DFT results

We ran PBE+D3(BJ) on beta-silicon nitride (initial structure: P63/m) (remark: doubtful: it includes the strain energy of another functional's geometry) and found that its ΔE (vs. P31c phase) is -3.50 meV per atom.